Calculated properties

* hydroxyl-terminated wurtzite ZnO(0001) with bridging OH at a surface density of 5.6 nm⁻², surface Zn atom (bonded to 4 O, and to F of the adsorbate; 1.0 Å below the adsorbate-free surface's top heavy atom) beside reacted NF3 (split into NO (with O from the slab, on O) and 3 × F (on Zn)), coverage 0.92 per nm²: PBEsol ΔSCF on r²SCAN+rVV10 geometries (remark: its lab check passed, but had no case like this; the slab has an unscreened polarization field; the slab's own field lowers the top's lines by roughly 0.2 eV against the substrate's; other products may be lower) Zn 2p3/2 core-level shift with respect to the substrate line -0.07 eV